Simulation summary

1. SrPd$_{6}$Sb$_{4}$ (strontium palladium antimonide) (P$\bar{6}$m2): PBEsol+SOC electronic density of states near the Fermi level (within about 0.4 eV) 0.455 states/eV per atom
2. Ca-Pd-Au compound Ca$_{3}$Pd$_{8}$Au (R3m), zinc substituting for gold, 1 out of 4: r2SCAN+SOC electronic density of states near the Fermi level (within about 0.4 eV) 0.521 states/eV per atom
3. Zr-Ta compound ZrTa$_{2}$ (Fd$\bar{3}$m), neutral antisite tantalum on the zirconium sublattice, cell size N$_{atoms}$ = 24: r²SCAN electronic density of states near the Fermi level (within about 0.4 eV) 1.748 states/eV per atom
4. MoNiP (molybdenum nickel phosphide) (Pnma): PBEsol electronic density of states near the Fermi level (within about 0.4 eV) 0.753 states/eV per atom
5. La5Sn3Br (P63/mcm): r2SCAN+rVV10 electronic density of states near the Fermi level (within about 0.4 eV) 0.766 states/eV per atom
6. HfTe$_{4}$ (hafnium telluride) (C2/c), bromine substituting for tellurium, 1 out of 24: HSE06 electronic density of states near the Fermi level (within about 0.4 eV) 0.181 states/eV per atom
7. AuCu$_{2}$InS$_{4}$ (gold copper indium sulfide) (I$\bar{4}$2m), neutral gold vacancy, cell size N$_{atoms}$ = 32: rev-vdW-DF2 (remark: doubtful: the average over energy may be far from the value at the Fermi level itself, and can even change the other way) electronic density of states near the Fermi level (within about 0.4 eV) 0.643 states/eV per atom
8. MnFeCo4Pd2Ni8 (Fmmm): r2SCAN-L electronic density of states near the Fermi level (within about 0.4 eV) 1.007 states/eV per atom, spin polarisation near the Fermi level -56.46 %, largest local magnetic moment (spin contribution) 3.212 Bohr magnetons
9. Sr-Sc-Pt-In compound SrScPt$_{2}$In (I$\bar{4}$m2), zirconium substituting for scandium, 1 out of 5: r2SCAN+D3(BJ)-ATM electronic density of states near the Fermi level (within about 0.4 eV) 0.636 states/eV per atom
10. PdPtNi$_{2}$Ge$_{2}$ (palladium platinum nickel germanide) (P4mm), copper substituting for palladium, 1 out of 4: HSE06 electronic density of states near the Fermi level (within about 0.4 eV) 0.222 states/eV per atom
11. Ba-Au-Cu compound BaAuCu (P$\bar{6}$m2), cadmium substituting for gold, 1 out of 8: LDA (remark: doubtful) electronic density of states near the Fermi level (within about 0.4 eV) 0.434 states/eV per atom
12. La$_{10}$Ge$_{3}$As$_{3}$ (P$\bar{6}$2m): SOGGA electronic density of states near the Fermi level (within about 0.4 eV) 1.019 states/eV per atom
13. AuSb2S2 (P-1), Ni substituting for Au, 1 in 6: LDA electronic density of states near the Fermi level (within about 0.4 eV) 0.256 states/eV per atom
14. Pt-Cu-Al compound Pt$_{3}$Cu$_{2}$Al$_{3}$ (P4mm): TM electronic density of states near the Fermi level (within about 0.4 eV) 0.371 states/eV per atom
15. Ti$_{4}$ZnN$_{3}$ (titanium zinc nitride) (P6$_{3}$/mmc): HSE06 electronic density of states near the Fermi level (within about 0.4 eV) 0.347 states/eV per atom
16. CoNiSi (cobalt nickel silicide) (Pnma): r²SCAN electronic density of states near the Fermi level (within about 0.4 eV) 0.765 states/eV per atom